First-principles data

With transition-state theory on r²SCAN+rVV10, we obtain for one H2O molecule in amorphous SiO2 (at one cell's bottleneck, centred 2.11 Å from the nearest atom of the undisturbed glass, closest contact H to O 1.79 Å) (remark: this method missed its lab check on average over such films; a learned potential made the glass; uncertain by an order of magnitude or more; a real film may be far more permeable) a log10(P in mol/m/s/Pa) for the given cell, dilute-gas regime, 200 °C of -17.7, a log10(P in mol/m/s/Pa) for the given cell, dilute-gas regime, 400 °C of -17.0 and a log10(P in mol/m/s/Pa) for the given cell, dilute-gas regime, 900 °C of -16.1.